Computed values

Calculations on FeNi12Ge3 (P4/mmm) with r²SCAN yield a magnetisation of 0.43 T and a spin polarisation at Fermi level of -54 %.

With r2SCAN+rVV10, we obtain for CeHICl (P63mc) a mean Bader basin volume (Ce) of 19.6 Å³, a mean Bader basin volume (H) of 8.4 Å³, a mean Bader basin volume (I) of 42.5 Å³ and a mean Bader basin volume (Cl) of 31.0 Å³.